Relaxed structures from a DFT study of As on Ge's site next to C on Ge's site in Ge (Fd-3m)

They can include metastable forms and reference structures, such as a clean host or a free molecule. Learned potentials proposed many of the starting structures, and made any amorphous part.

A periodic cell (AsCGe214, charge -1), relaxed in HSE06:
216
Lattice="-16.9712 0.0001 0 -0.0001 16.9732 0 0 0 -16.9735" pbc="T T T"
Ge -4.838 12.028 -16.393
Ge -2.127 14.739 -16.393
Ge -16.27 0.701 -16.272
Ge -10.608 0.692 -16.275
Ge -4.946 0.693 -16.279
Ge -13.426 3.518 -16.267
Ge -7.763 3.537 -16.275
Ge -2.121 3.533 -16.27
Ge -10.589 6.356 -16.267
Ge -4.925 6.394 -16.276
Ge -7.772 9.199 -16.272
Ge -10.604 12.023 -16.27
Ge -13.465 14.827 -16.276
Ge -7.765 14.847 -16.279
Ge -16.246 6.333 -16.247
Ge -13.404 9.175 -16.247
Ge -2.015 9.174 -16.246
Ge -16.245 11.916 -16.246
Ge -12.014 2.106 -14.851
Ge -6.351 2.115 -14.86
Ge -0.709 2.114 -14.856
Ge -9.177 4.943 -14.851
Ge -3.53 4.957 -14.858
Ge -6.357 7.785 -14.857
Ge -9.185 10.61 -14.856
Ge -3.496 10.603 -14.899
Ge -12.029 13.431 -14.859
Ge -6.291 13.42 -14.929
Ge -0.702 13.397 -14.899
Ge -3.519 16.192 -14.929
Ge -14.856 16.258 -14.857
Ge -9.187 16.253 -14.86
Ge -14.836 4.923 -14.837
Ge -0.667 7.745 -14.817
Ge -11.994 7.765 -14.837
Ge -14.816 10.567 -14.817
Ge -2.128 0.666 -13.481
Ge -4.925 9.204 -13.466
Ge -7.738 12.029 -13.481
Ge -2.116 12.017 -13.452
Ge -16.274 14.827 -13.466
Ge -4.94 14.842 -13.463
Ge -13.436 0.694 -13.438
Ge -7.778 0.706 -13.449
Ge -16.265 3.518 -13.428
Ge -10.602 3.531 -13.439
Ge -4.944 3.538 -13.446
Ge -13.428 6.357 -13.429
Ge -7.766 6.366 -13.438
Ge -2.114 6.353 -13.425
Ge -16.246 9.175 -13.405
Ge -10.589 9.194 -13.428
Ge -13.424 12.015 -13.425
Ge -10.609 14.845 -13.446
Ge -14.849 2.106 -12.015
Ge -9.189 2.117 -12.024
Ge -3.528 2.107 -12.047
Ge -12.015 4.944 -12.016
Ge -6.354 4.95 -12.022
Ge -0.702 4.941 -12.013
Ge -14.836 7.765 -11.995
Ge -9.177 7.778 -12.015
Ge -3.53 7.786 -12.03
Ge -12.012 10.603 -12.013
Ge -6.348 10.611 -12.043
Ge -0.706 10.607 -12.024
Ge -14.857 13.431 -12.03
Ge -9.179 13.43 -12.047
Ge -3.532 13.433 -12.035
Ge -0.71 16.249 -12.043
Ge -12.021 16.256 -12.022
Ge -6.359 16.261 -12.044
Ge -16.273 0.692 -10.609
Ge -10.61 0.705 -10.611
Ge -4.952 0.71 -10.625
Ge -13.437 3.531 -10.603
Ge -7.777 3.539 -10.611
Ge -2.125 3.535 -10.607
Ge -16.265 6.356 -10.59
Ge -10.602 6.366 -10.603
Ge -4.944 6.374 -10.61
Ge -13.426 9.194 -10.591
Ge -7.763 9.203 -10.609
Ge -2.122 9.198 -10.605
Ge -16.268 12.023 -10.605
Ge -10.606 12.026 -10.607
Ge -4.947 12.025 -10.614
Ge -13.445 14.845 -10.61
Ge -2.124 14.848 -10.614
Ge -7.782 14.854 -10.625
Ge -12.023 2.118 -9.19
Ge -6.362 2.126 -9.198
Ge -0.711 2.123 -9.195
Ge -14.849 4.943 -9.178
Ge -9.189 4.952 -9.19
Ge -3.528 4.975 -9.18
Ge -12.014 7.778 -9.178
Ge -6.351 7.788 -9.187
Ge -0.709 7.784 -9.186
Ge -14.854 10.61 -9.186
Ge -9.194 10.612 -9.195
Ge -3.534 10.616 -9.189
Ge -12.046 13.43 -9.18
Ge -6.371 13.442 -9.208
Ge -0.715 13.436 -9.189
Ge -14.858 16.253 -9.187
Ge -9.198 16.263 -9.198
Ge -3.54 16.273 -9.208
Ge -13.448 0.706 -7.778
Ge -7.784 0.713 -7.785
Ge -2.131 0.715 -7.788
Ge -16.273 3.537 -7.764
Ge -10.61 3.539 -7.777
Ge -4.952 3.553 -7.782
Ge -13.437 6.366 -7.767
Ge -7.778 6.377 -7.778
Ge -16.27 9.199 -7.773
Ge -10.608 9.203 -7.764
Ge -4.946 9.206 -7.765
Ge -7.787 12.032 -7.788
Ge -2.132 12.033 -7.765
Ge -16.277 14.847 -7.765
Ge -10.624 14.854 -7.782
Ge -4.961 14.862 -7.799
Ge -2.128 6.409 -7.739
Ge -13.48 12.029 -7.739
Ge -14.858 2.115 -6.352
Ge -9.197 2.126 -6.362
Ge -3.54 2.136 -6.372
Ge -12.021 4.95 -6.355
Ge -6.359 4.972 -6.36
Ge -14.856 7.785 -6.357
Ge -9.187 7.788 -6.352
Ge -6.373 10.625 -6.373
Ge -0.71 10.611 -6.355
Ge -9.207 13.442 -6.372
Ge -3.561 13.462 -6.371
Ge -12.043 16.261 -6.36
Ge -6.372 16.273 -6.372
Ge -0.725 16.274 -6.373
Ge -0.71 4.97 -6.348
Ge -3.519 7.857 -6.291
Ge -12.041 10.611 -6.348
Ge -14.928 13.42 -6.291
Ge -10.624 0.71 -4.952
Ge -4.961 0.727 -4.961
Ge -7.782 3.553 -4.952
Ge -4.96 12.037 -4.961
Ge -7.799 14.862 -4.961
Ge -2.136 14.862 -4.961
Ge -16.277 0.693 -4.946
Ge -13.444 3.538 -4.944
Ge -2.123 3.542 -4.947
Ge -16.274 6.394 -4.925
Ge -10.609 6.374 -4.944
Ge -4.94 6.391 -4.941
Ge -13.465 9.204 -4.925
Ge -7.765 9.206 -4.946
Ge -10.613 12.025 -4.947
Ge -13.462 14.842 -4.941
Ge -2.127 9.32 -4.838
Ge -16.391 12.028 -4.838
Ge -6.371 13.462 -3.561
Ge -3.561 16.272 -3.561
Ge -12.046 2.107 -3.528
Ge -6.371 2.136 -3.541
Ge -0.715 2.117 -3.535
Ge -14.857 4.958 -3.53
Ge -9.179 4.975 -3.529
Ge -3.532 4.963 -3.532
Ge -12.029 7.786 -3.53
Ge -0.702 7.827 -3.496
Ge -6.291 7.857 -3.519
Ge -14.898 10.603 -3.496
Ge -9.188 10.616 -3.535
Ge -12.034 13.433 -3.532
Ge -14.928 16.193 -3.519
Ge -9.207 16.273 -3.541
Ge -3.413 10.946 -3.413
Ge -1.045 13.314 -3.413
C -2.558 12.459 -2.558
Ge -13.48 0.666 -2.128
Ge -7.787 0.715 -2.131
Ge -2.132 0.693 -2.132
Ge -16.268 3.533 -2.121
Ge -10.606 3.535 -2.125
Ge -4.947 3.542 -2.123
Ge -13.424 6.353 -2.114
Ge -7.738 6.409 -2.128
Ge -2.116 6.379 -2.116
Ge -10.604 9.198 -2.121
Ge -4.838 9.321 -2.126
Ge -13.45 12.017 -2.116
Ge -7.764 12.033 -2.132
Ge -16.391 14.739 -2.126
Ge -10.613 14.848 -2.123
Ge -4.961 14.862 -2.136
Ge -16.245 9.174 -2.015
Ge -3.413 13.314 -1.045
As -0.775 10.676 -0.775
Ge -14.854 2.114 -0.709
Ge -9.194 2.123 -0.711
Ge -3.534 2.117 -0.714
Ge -12.012 4.941 -0.702
Ge -6.348 4.97 -0.71
Ge -0.706 4.951 -0.706
Ge -14.816 7.745 -0.666
Ge -9.185 7.784 -0.709
Ge -3.496 7.827 -0.702
Ge -12.022 10.607 -0.706
Ge -6.355 10.611 -0.71
Ge -14.898 13.397 -0.702
Ge -9.188 13.436 -0.714
Ge -12.041 16.249 -0.71
Ge -6.373 16.274 -0.724
Ge -0.71 16.256 -0.71

A periodic cell (AsCGe214, charge +1), relaxed in HSE06:
216
Lattice="-16.9712 0.0001 0 -0.0001 16.9732 0 0 0 -16.9735" pbc="T T T"
Ge -4.888 0.628 -16.27
Ge -10.604 0.705 -16.264
Ge -13.465 3.507 -16.259
Ge -7.75 3.506 -16.264
Ge -2.123 3.541 -16.264
Ge -16.267 6.368 -16.264
Ge -10.608 6.364 -16.265
Ge -4.949 6.366 -16.266
Ge -13.466 9.223 -16.264
Ge -7.747 9.225 -16.266
Ge -2.123 9.2 -16.265
Ge -10.606 12.024 -16.266
Ge -16.343 12.085 -16.27
Ge -13.431 14.85 -16.264
Ge -7.773 14.85 -16.265
C -2.113 14.86 -16.275
Ge -16.308 0.663 -16.225
Ge -4.875 12.098 -16.248
Ge -0.901 13.639 -15.053
Ge -3.334 16.072 -15.053
Ge -12.021 2.117 -14.852
Ge -6.318 2.073 -14.851
Ge -9.179 4.937 -14.855
Ge -14.854 4.951 -14.852
Ge -12.035 7.793 -14.855
Ge -6.363 7.781 -14.852
Ge -0.711 7.783 -14.852
Ge -9.191 10.61 -14.852
Ge -14.899 10.654 -14.851
Ge -9.189 16.262 -14.852
Ge -0.73 2.123 -14.838
Ge -3.539 4.952 -14.849
Ge -3.54 10.609 -14.848
Ge -12.02 13.434 -14.849
Ge -6.364 13.433 -14.848
Ge -14.848 16.244 -14.838
Ge -2.118 0.628 -13.499
Ge -2.14 12.098 -13.513
Ge -4.875 14.834 -13.513
Ge -16.343 14.855 -13.499
Ge -13.438 0.713 -13.437
Ge -7.77 0.7 -13.441
Ge -16.259 3.534 -13.437
Ge -10.605 3.534 -13.439
Ge -4.946 3.526 -13.441
Ge -13.437 6.367 -13.439
Ge -7.777 6.363 -13.44
Ge -2.122 6.366 -13.438
Ge -16.272 9.203 -13.441
Ge -10.609 9.195 -13.44
Ge -4.953 9.193 -13.434
Ge -13.446 12.027 -13.441
Ge -7.78 12.02 -13.434
Ge -10.606 14.851 -13.438
Ge -3.536 2.073 -12.069
Ge -0.712 10.661 -12.076
Ge -14.899 13.437 -12.069
Ge -6.311 16.262 -12.076
Ge -14.85 2.122 -12.019
Ge -9.188 2.117 -12.026
Ge -6.362 4.946 -12.025
Ge -0.711 4.946 -12.027
Ge -12.02 4.952 -12.024
Ge -14.855 7.784 -12.026
Ge -9.194 7.778 -12.024
Ge -3.535 7.781 -12.024
Ge -12.026 10.611 -12.025
Ge -6.366 10.606 -12.021
Ge -9.191 13.438 -12.024
Ge -3.54 13.433 -12.023
Ge -12.026 16.262 -12.027
Ge -0.704 16.269 -12.02
Ge -16.263 0.708 -10.605
Ge -10.607 0.703 -10.612
Ge -4.946 0.7 -10.617
Ge -13.434 3.537 -10.607
Ge -7.778 3.534 -10.609
Ge -2.123 3.506 -10.637
Ge -16.268 6.365 -10.612
Ge -10.607 6.365 -10.608
Ge -4.948 6.363 -10.609
Ge -13.437 9.194 -10.609
Ge -7.78 9.192 -10.607
Ge -2.122 9.225 -10.64
Ge -16.272 12.027 -10.617
Ge -10.609 12.025 -10.609
Ge -4.953 12.02 -10.607
Ge -13.466 14.85 -10.637
Ge -2.123 14.85 -10.614
Ge -7.747 14.851 -10.64
Ge -12.02 2.119 -9.194
Ge -6.361 2.117 -9.199
Ge -0.709 2.119 -9.196
Ge -9.192 4.95 -9.194
Ge -3.532 4.936 -9.207
Ge -14.852 4.952 -9.194
Ge -12.022 7.78 -9.194
Ge -6.363 7.778 -9.193
Ge -0.713 7.793 -9.208
Ge -14.855 10.611 -9.199
Ge -9.194 10.61 -9.193
Ge -3.535 10.61 -9.196
Ge -12.035 13.441 -9.207
Ge -6.363 13.438 -9.196
Ge -0.711 13.438 -9.197
Ge -14.852 16.264 -9.196
Ge -9.179 16.261 -9.208
Ge -3.535 16.262 -9.197
Ge -13.437 0.703 -7.78
Ge -7.775 0.703 -7.78
Ge -2.124 0.705 -7.783
Ge -16.268 3.535 -7.78
Ge -10.607 3.535 -7.78
Ge -4.948 3.534 -7.782
Ge -13.436 6.365 -7.78
Ge -7.779 6.365 -7.779
Ge -2.123 6.364 -7.779
Ge -16.268 9.197 -7.78
Ge -10.607 9.194 -7.779
Ge -4.948 9.195 -7.778
Ge -13.437 12.024 -7.782
Ge -7.778 12.025 -7.778
Ge -2.122 12.024 -7.781
Ge -16.267 14.85 -7.783
Ge -10.608 14.85 -7.779
Ge -4.949 14.851 -7.781
Ge -14.849 2.122 -6.366
Ge -9.193 2.119 -6.367
Ge -3.535 2.117 -6.365
Ge -0.71 4.936 -6.35
Ge -12.021 4.951 -6.366
Ge -6.363 4.952 -6.366
Ge -14.852 7.779 -6.367
Ge -9.192 7.78 -6.364
Ge -3.532 7.793 -6.351
Ge -12.02 10.61 -6.366
Ge -6.362 10.611 -6.36
Ge -0.711 10.613 -6.36
Ge -14.854 13.438 -6.365
Ge -9.18 13.441 -6.351
Ge -3.539 13.434 -6.366
Ge -12.036 16.263 -6.35
Ge -6.36 16.262 -6.36
Ge -0.711 16.262 -6.37
Ge -16.269 0.702 -4.955
Ge -13.436 3.536 -4.951
Ge -7.78 3.537 -4.952
Ge -13.434 9.193 -4.952
Ge -2.123 14.85 -4.956
Ge -10.607 0.703 -4.95
Ge -4.95 0.713 -4.948
Ge -2.129 3.507 -4.921
Ge -16.268 6.365 -4.95
Ge -10.607 6.365 -4.95
Ge -4.948 6.367 -4.949
Ge -7.778 9.194 -4.949
Ge -2.123 9.223 -4.92
Ge -16.259 12.023 -4.948
Ge -10.605 12.024 -4.949
Ge -4.946 12.027 -4.941
Ge -13.465 14.845 -4.921
Ge -7.75 14.85 -4.92
Ge -12.021 2.122 -3.536
Ge -6.369 2.122 -3.536
Ge -0.69 2.08 -3.495
Ge -14.849 4.951 -3.536
Ge -9.193 4.952 -3.534
Ge -3.535 4.951 -3.532
Ge -12.02 7.779 -3.534
Ge -6.361 7.784 -3.531
Ge -0.71 7.782 -3.534
Ge -14.85 10.604 -3.536
Ge -9.188 10.611 -3.531
Ge -3.536 10.654 -3.487
Ge -12.021 13.438 -3.532
Ge -6.318 13.437 -3.487
Ge -0.73 13.423 -3.538
Ge -3.549 16.244 -3.538
Ge -14.891 16.284 -3.495
Ge -9.191 16.264 -3.534
Ge -13.431 0.702 -2.116
Ge -7.782 0.708 -2.123
Ge -2.163 0.663 -2.078
Ge -16.269 3.541 -2.116
Ge -10.607 3.535 -2.117
Ge -4.95 3.534 -2.127
Ge -13.437 6.365 -2.117
Ge -7.775 6.365 -2.118
Ge -2.124 6.368 -2.119
Ge -16.263 9.191 -2.123
Ge -10.607 9.197 -2.118
Ge -4.946 9.203 -2.114
Ge -13.438 12.022 -2.127
Ge -7.77 12.027 -2.114
Ge -16.308 14.81 -2.078
Ge -10.604 14.849 -2.119
Ge -2.118 12.085 -2.043
Ge -4.888 14.855 -2.043
Ge -14.891 2.081 -0.725
Ge -9.191 2.119 -0.705
Ge -3.549 2.123 -0.685
Ge -12.036 4.936 -0.704
Ge -6.36 4.946 -0.703
Ge -0.711 4.955 -0.704
Ge -14.852 7.782 -0.705
Ge -9.179 7.793 -0.702
Ge -3.535 7.783 -0.703
Ge -12.026 10.613 -0.703
Ge -0.704 10.605 -0.71
Ge -6.311 10.661 -0.703
Ge -14.848 13.424 -0.685
Ge -9.189 13.438 -0.703
Ge -12.017 16.262 -0.704
Ge -6.367 16.269 -0.71
Ge -3.334 13.639 -0.514
As -0.904 16.069 -0.51

A periodic cell (AsCGe214, charge +1), relaxed in HSE06:
216
Lattice="-16.9712 0.0001 0 -0.0001 16.9732 0 0 0 -16.9735" pbc="T T T"
Ge -16.264 0.712 -16.267
Ge -10.608 0.706 -16.272
Ge -4.947 0.7 -16.276
Ge -13.438 3.538 -16.272
Ge -7.777 3.537 -16.272
Ge -2.125 3.535 -16.27
Ge -16.271 6.362 -16.273
Ge -10.608 6.368 -16.272
Ge -4.952 6.369 -16.263
Ge -13.432 9.201 -16.273
Ge -7.783 9.195 -16.267
Ge -2.165 9.24 -16.312
Ge -10.605 12.027 -16.27
Ge -4.889 12.021 -16.347
Ge -16.31 12.066 -16.312
Ge -7.771 14.849 -16.276
Ge -2.119 14.791 -16.347
Ge -13.44 14.854 -16.263
Ge -12.021 2.124 -14.856
Ge -6.363 2.118 -14.859
Ge -0.711 2.121 -14.856
Ge -14.851 4.952 -14.853
Ge -9.195 4.95 -14.856
Ge -3.537 4.952 -14.858
Ge -12.022 7.781 -14.853
Ge -6.37 7.781 -14.854
Ge -0.691 7.823 -14.895
Ge -14.893 10.592 -14.895
Ge -9.192 10.612 -14.856
Ge -3.551 10.632 -14.852
Ge -12.023 13.438 -14.858
Ge -6.32 13.439 -14.902
Ge -0.731 13.452 -14.852
Ge -3.538 16.222 -14.902
Ge -14.852 16.272 -14.854
Ge -9.19 16.265 -14.859
Ge -2.125 0.68 -13.469
Ge -2.13 6.396 -13.468
Ge -13.467 12.032 -13.468
Ge -7.752 12.026 -13.469
Ge -13.436 0.71 -13.438
Ge -7.78 0.708 -13.441
Ge -16.27 3.538 -13.44
Ge -10.608 3.537 -13.44
Ge -4.95 3.536 -13.441
Ge -13.437 6.367 -13.439
Ge -7.782 6.365 -13.438
Ge -16.271 9.201 -13.434
Ge -10.608 9.2 -13.44
Ge -4.952 9.19 -13.442
Ge -2.125 12.026 -13.434
Ge -4.948 14.849 -13.449
Ge -16.261 14.854 -13.442
Ge -10.607 14.852 -13.441
Ge -14.854 2.124 -12.023
Ge -9.194 2.123 -12.025
Ge -3.534 2.11 -12.039
Ge -12.022 4.952 -12.024
Ge -6.364 4.951 -12.024
Ge -0.711 4.967 -12.04
Ge -14.851 7.781 -12.024
Ge -9.195 7.784 -12.023
Ge -3.537 7.786 -12.025
Ge -12.038 10.613 -12.04
Ge -6.362 10.614 -12.029
Ge -0.712 10.614 -12.02
Ge -14.856 13.438 -12.025
Ge -9.181 13.435 -12.039
Ge -3.54 13.442 -12.023
Ge -12.022 16.266 -12.024
Ge -6.363 16.265 -12.03
Ge -0.713 16.264 -12.029
Ge -16.27 0.706 -10.61
Ge -10.609 0.709 -10.61
Ge -4.949 0.708 -10.612
Ge -13.438 3.537 -10.61
Ge -7.78 3.538 -10.61
Ge -2.125 3.539 -10.611
Ge -16.27 6.368 -10.61
Ge -10.608 6.367 -10.61
Ge -4.95 6.369 -10.608
Ge -13.438 9.2 -10.61
Ge -7.777 9.2 -10.61
Ge -2.125 9.198 -10.607
Ge -16.268 12.027 -10.607
Ge -10.61 12.026 -10.611
Ge -4.951 12.025 -10.609
Ge -13.439 14.852 -10.608
Ge -7.779 14.851 -10.612
Ge -2.124 14.852 -10.609
Ge -12.023 2.123 -9.195
Ge -6.364 2.125 -9.197
Ge -0.714 2.11 -9.182
Ge -14.854 4.95 -9.196
Ge -9.194 4.953 -9.195
Ge -3.534 4.966 -9.183
Ge -12.021 7.784 -9.196
Ge -6.363 7.786 -9.191
Ge -0.711 7.783 -9.194
Ge -14.854 10.612 -9.194
Ge -9.181 10.615 -9.182
Ge -3.537 10.614 -9.192
Ge -12.037 13.435 -9.183
Ge -6.365 13.438 -9.194
Ge -0.713 13.438 -9.192
Ge -14.857 16.265 -9.191
Ge -9.196 16.266 -9.197
Ge -3.537 16.266 -9.194
Ge -13.439 0.708 -7.781
Ge -7.781 0.71 -7.783
Ge -2.124 0.678 -7.75
Ge -16.27 3.538 -7.778
Ge -10.609 3.538 -7.781
Ge -4.949 3.54 -7.78
Ge -13.436 6.365 -7.783
Ge -7.78 6.369 -7.781
Ge -2.125 6.397 -7.753
Ge -16.265 9.195 -7.785
Ge -10.608 9.2 -7.778
Ge -4.948 9.203 -7.772
Ge -13.467 12.026 -7.753
Ge -7.749 12.025 -7.75
Ge -2.125 12.026 -7.775
Ge -16.273 14.849 -7.772
Ge -10.611 14.851 -7.78
Ge -4.954 14.856 -7.783
Ge -14.857 2.119 -6.364
Ge -9.195 2.125 -6.365
Ge -3.537 2.121 -6.366
Ge -12.022 4.951 -6.365
Ge -6.363 4.957 -6.364
Ge -0.713 4.957 -6.363
Ge -14.851 7.781 -6.371
Ge -9.189 7.786 -6.364
Ge -12.028 10.614 -6.363
Ge -0.706 10.607 -6.37
Ge -9.192 13.438 -6.366
Ge -3.542 13.443 -6.366
Ge -12.028 16.265 -6.364
Ge -6.368 16.27 -6.369
Ge -3.537 7.83 -6.321
Ge -6.313 10.615 -6.314
Ge -14.9 13.439 -6.321
Ge -0.714 16.215 -6.314
Ge -4.954 0.71 -4.955
Ge -13.439 3.536 -4.951
Ge -2.124 3.537 -4.951
Ge -16.261 6.369 -4.953
Ge -10.607 6.369 -4.951
Ge -13.44 9.191 -4.953
Ge -10.607 12.025 -4.951
Ge -7.782 14.856 -4.955
Ge -16.273 0.7 -4.948
Ge -10.611 0.708 -4.95
Ge -7.779 3.54 -4.95
Ge -4.948 6.377 -4.948
Ge -7.771 9.203 -4.948
Ge -2.119 9.274 -4.89
Ge -16.344 12.021 -4.89
Ge -4.876 12.042 -4.877
Ge -13.447 14.849 -4.948
Ge -2.141 14.778 -4.877
Ge -0.731 7.779 -3.552
Ge -14.85 10.632 -3.552
Ge -12.037 2.11 -3.534
Ge -6.365 2.121 -3.537
Ge -0.713 2.12 -3.537
Ge -14.856 4.952 -3.537
Ge -9.181 4.966 -3.534
Ge -3.54 4.951 -3.541
Ge -12.023 7.786 -3.537
Ge -6.32 7.83 -3.538
Ge -9.191 10.614 -3.537
Ge -12.021 13.442 -3.541
Ge -6.365 13.443 -3.542
Ge -14.9 16.222 -3.538
Ge -9.192 16.267 -3.537
Ge -3.542 16.267 -3.542
Ge -3.336 10.804 -3.336
Ge -0.902 13.237 -3.336
Ge -16.31 9.24 -2.165
Ge -13.467 0.68 -2.125
Ge -7.749 0.678 -2.124
Ge -2.125 0.703 -2.125
Ge -16.268 3.535 -2.126
Ge -10.61 3.539 -2.125
Ge -4.951 3.537 -2.124
Ge -13.467 6.396 -2.131
Ge -7.751 6.397 -2.125
Ge -2.125 6.361 -2.125
Ge -10.606 9.198 -2.126
Ge -4.889 9.274 -2.119
Ge -13.432 12.026 -2.125
Ge -7.774 12.026 -2.125
C -2.114 12.015 -2.115
Ge -16.345 14.791 -2.12
Ge -4.876 14.778 -2.141
Ge -10.607 14.852 -2.124
As -0.905 10.807 -0.906
Ge -3.336 13.237 -0.903
Ge -14.853 2.121 -0.711
Ge -9.181 2.11 -0.714
Ge -3.537 2.12 -0.713
Ge -0.712 4.948 -0.713
Ge -12.038 4.967 -0.712
Ge -6.362 4.957 -0.713
Ge -14.893 7.823 -0.691
Ge -9.192 7.783 -0.711
Ge -3.551 7.779 -0.731
Ge -12.018 10.614 -0.712
Ge -6.369 10.607 -0.706
Ge -9.191 13.438 -0.713
Ge -14.85 13.453 -0.731
Ge -6.313 16.215 -0.714
Ge -12.028 16.264 -0.713
Ge -0.706 16.271 -0.706
